Computed values

Within TASK on r²SCAN+rVV10 geometries, 2H-stacked MoS2 (P63/mmc) in which fluorine substitutes for 1% of the sulfur atoms (impurity density 3.7×10²⁰ cm⁻³) (bulk layered crystal, periodic array of neutral dopants, at the undoped r2SCAN+rVV10 lattice, site symmetry m, no spin-orbit coupling) (remark: not checked against measurements; another form is close in energy, and other methods may prefer it) is found to have an energy of the conduction valley at K relative to the valley between Γ and K (undoped host) of -0.071 eV.